- trigonal Rb2AgRhH6 (space group No. 164), ε_biax = -4.5% in the (0001) plane: mBEEF computed minimum vertical band gap 2.994 eV
- tetragonal KIF (space group No. 139): DFT (r2SCAN) (remark: without LO-TO splitting) maximum zone-center phonon frequency (no LO-TO splitting) 284 cm^-1
- tetragonal Ta2Si (space group No. 140): PET-OMAD-S (machine-learned potential) (remark: without LO-TO splitting) maximum zone-center phonon frequency (no LO-TO splitting) 410 cm^-1
- In3Ga2P4Sb (space group Cm): hybrid DFT (HSE06) lattice constant a 13.72 angstrom, b-axis lattice constant 4.140 angstrom, cell parameter along the c axis 10.15 angstrom, mass density 4.821 g/cc, nearest-neighbor distance averaged over all atoms 2.453 angstrom, β (conventional cell) 119.4 deg
- tetragonal BaZrO3 (space group No. 140): DFT (r2SCAN) (remark: doubtful) average ε_∞ 4.483, polarization-averaged long-wavelength refractive index 2.117; vs observed: BaZrO3 (Pm-3m): electronic permittivity 4
- orthorhombic TiNbGaAl (space group No. 47), ε_biax = +1% in the (100) plane: r2SCAN+SOC V/N 16.1 Å3/atom
- monoclinic ordered AgGaS1.5Te0.5 (space group No. 5), ε_biax = -3% in the (001) plane: DD-RSH-CAM computed minimum vertical band gap 2.406 eV
- Pb6ZnSTe6 (space group R3m): hybrid DFT (HSE06) (remark: doubtful: the cells may differ in a second way, such as a distortion that only some of them made, so their differences needn't come from the stated change) V/N 32.2 Å3/atom
- rhombohedral SnCd3S2Se2 (space group No. 160): PET-MAD-S 1.6 (machine-learned potential) ΔE_f -0.62 eV per atom
- monoclinic Zn5NiO6 (space group No. 12): PBEsol+DMFT computed band gap 3.01 eV
- monoclinic PdPtAuCu2 (space group No. 8), pressurized to 2.5 GPa: DFT (r2SCAN) V/N 14.1 Å3/atom
- monoclinic Sr2MgTeO6 (space group No. 12): hybrid DFT (HSE06) ΔE_f -2.42 eV per atom
- monoclinic ordered MgZnSn0.5Si0.5O4 (space group No. 12): hybrid DFT (HSE06) computed minimum vertical band gap 4.412 eV
- tetragonal AgBS2 (space group No. 122): DFT (PBEsol) hole effective mass m_h* harmonically averaged over directions 0.702 m_0, shear modulus (VRH average) 23.80 GPa, VRH Young's modulus 66.41 GPa, elastic tensor component C11 154.7 GPa, elastic tensor component C12 92.60 GPa
- rhombohedral ordered CdS0.8Te0.2 (space group No. 160): DFT (PBEsol) V/N 26.4 Å3/atom
- orthorhombic ordered LaAs0.75Sb0.25 (space group No. 65): DFT (PBEsol) DOS near E_F (about ±0.2 eV) 0.124 states/eV per atom, shear modulus (VRH average) 38.56 GPa, VRH Young's modulus 97.10 GPa, VRH Poisson's ratio 0.259, v_L (polycrystal) 4.341 km s⁻¹, speed of sound (shear waves, polycrystal) 2.475 km s⁻¹
- cubic YZrIn2 (space group No. 225): DFT (PBEsol) (remark: without LO-TO splitting) maximum zone-center phonon frequency (no LO-TO splitting) 161 cm^-1
- monoclinic InSbS3 (space group No. 12), ε_biax = -0.5% in the (100) plane: r2SCAN+D3(BJ) (remark: without LO-TO splitting) maximum zone-center phonon frequency (no LO-TO splitting) 324 cm^-1
- monoclinic NiFe5 (space group No. 10): DFT-LDA total magnetic moment per atom 2.30 μB per atom
- L21 NbRu2Al, ε_biax = +0.5% in the (001) plane: PET-OMat-S (machine-learned potential) (remark: without LO-TO splitting) maximum zone-center phonon frequency (no LO-TO splitting) 295 cm^-1
- hexagonal SnMgSe2 (space group No. 186), uniaxial [1-100] strain of +1.6%: r2SCAN+rVV10 lattice constant a 4.156 angstrom, cell parameter along the c axis 15.31 angstrom, mass density 4.420 g/cc, nearest-neighbor distance averaged over all atoms 2.632 angstrom, minimum distance from Mg to its nearest neighbors 2.541 angstrom, longest Mg–X distance (X = first-shell neighbor) 2.640 angstrom
- BaSrTe2 (space group R3m): DFT (PBEsol) elastic Debye temperature θ_D 180.9 K
- hexagonal SnAg4In3 (space group No. 187): HSEsol V/N 20.7 Å3/atom
- CaZn2O3 (space group Immm): RPA@r2SCAN ΔE_f -2.11 eV per atom